At the HISS level, monoclinic molybdenum tin sulfide (MoSn4S10) (space group C2/m, #12) shows a net moment of 0.13 μB/atom.